* gamma-CuTi-type TiAg, +0.8% uniaxial strain along [110]: DFT-PBEsol N(E) within ~0.2 eV of EF 0.449 states/eV per atom, mean Fermi speed 3.969 10⁵ m/s, strain energy per atom 0.261 meV/atom, uniaxial stress σ (positive in tension) 0.626 GPa
* CaPdSiN (space group P4/nmm): HISS+SOC (remark: doubtful: the k-mesh, or the interpolation on it, may be too coarse) N(E) within ~0.2 eV of EF 0.113 states/eV per atom
* Ru3PtAl4 (space group Pmmm): WC N(E) within ~0.2 eV of EF 0.547 states/eV per atom
* ordered In0.5Al0.5Ge (space group P4/mmm), on the lattice of InAlSn2: DFT-PBEsol N(E) within ~0.2 eV of EF 0.430 states/eV per atom, mean Fermi speed 9.469 10⁵ m/s
* HfMoC2 (space group R3m): r2SCAN+SOC N(E) within ~0.2 eV of EF 0.066 states/eV per atom
* FeCo2Ga (space group Fm-3m), +2.4% biaxial strain in the (001) plane: DFT-PBEsol N(E) within ~0.2 eV of EF 0.306 states/eV per atom, mean Fermi speed 5.514 10⁵ m/s, spin polarisation in the vicinity of the Fermi level 44.77 %, largest on-site spin moment 2.779 μ_B, strain energy per atom 9.523 meV/atom, direction-averaged in-plane stress σip (positive for tension) 5.578 GPa
* Mo2IrNi (space group P4/mmm): BLYP N(E) within ~0.2 eV of EF 0.818 states/eV per atom, mean Fermi speed 3.838 10⁵ m/s
* TaZrCN (space group P6_3mc): DFT-PBEsol N(E) within ~0.2 eV of EF 0.257 states/eV per atom, G_VRH 168.1 GPa, E_VRH 421.6 GPa, elastic constant C11 495.9 GPa, elastic constant C12 172.5 GPa, elastic constant C13 161.7 GPa
* HfTa2WC4 (space group Pmm2): DFT-PBEsol N(E) within ~0.2 eV of EF 0.301 states/eV per atom, G_VRH 218.7 GPa, E_VRH 537.3 GPa, Poisson's ratio from the Hill-averaged bulk and shear moduli 0.228, longitudinal acoustic velocity (polycrystalline average) 6.531 km s⁻¹, polycrystalline transverse sound velocity 3.875 km s⁻¹
* Mo4N3 (space group Cmmm): DFT-r2SCAN N(E) within ~0.2 eV of EF 0.458 states/eV per atom
* α′-CoFe: DFT-HSE06 N(E) within ~0.2 eV of EF 0.140 states/eV per atom, spin polarisation in the vicinity of the Fermi level 76.72 %, largest on-site spin moment 3.342 μ_B; vs expt.: ordered moment 3.05 μB (ordered CsCl type, for Fe, approximate)
* CaRhAg (space group Imma): r2SCAN+rVV10 N(E) within ~0.2 eV of EF 0.672 states/eV per atom
* Sn (elemental tin) (space group Pm-3n): rSCAN N(E) within ~0.2 eV of EF 0.575 states/eV per atom
* Zr2TiC (space group P-6m2): optB88-vdW N(E) within ~0.2 eV of EF 0.665 states/eV per atom
* VNbMoP3 (space group R3), -0.8% biaxial strain in the (0001) plane: DFT-r2SCAN N(E) within ~0.2 eV of EF 0.492 states/eV per atom, strain energy per atom 1.744 meV/atom, direction-averaged in-plane stress σip (positive for tension) -2.271 GPa
* TiRu4 (space group I4/m): DFT (LDA) N(E) within ~0.2 eV of EF 1.169 states/eV per atom
* Y2CuZnAs2O2 (space group P-4m2), +2.4% biaxial strain in the (110) plane: DFT-r2SCAN N(E) within ~0.2 eV of EF 0.172 states/eV per atom, strain energy per atom 9.020 meV/atom, direction-averaged in-plane stress σip (positive for tension) 3.438 GPa
* MoAlOCl4 (space group C2/m): r2SCAN+rVV10 N(E) within ~0.2 eV of EF 0.291 states/eV per atom, spin polarisation in the vicinity of the Fermi level -57.36 %
* GeSiCSn (space group R3m): TM N(E) within ~0.2 eV of EF 0.048 states/eV per atom
* CaPdAg4 (space group F-43m), +0.5% biaxial strain in the (111) plane: DFT (LDA) N(E) within ~0.2 eV of EF 0.271 states/eV per atom
* Nb3CrC4 (space group Pm-3m): HISS N(E) within ~0.2 eV of EF 0.223 states/eV per atom, spin polarisation in the vicinity of the Fermi level -26.53 %, largest on-site spin moment 2.551 μ_B
* SrGaSn3 (space group I4mm): SOGGA11 N(E) within ~0.2 eV of EF 0.420 states/eV per atom
* famatinite-type Cu3AsSe4, +1.6% uniaxial strain along [001]: OFR2 N(E) within ~0.2 eV of EF 0.336 states/eV per atom, strain energy per atom 0.482 meV/atom, uniaxial stress σ (positive in tension) 0.690 GPa
* Ti2Ru3 (space group I4/mmm): r2SCAN-L N(E) within ~0.2 eV of EF 0.752 states/eV per atom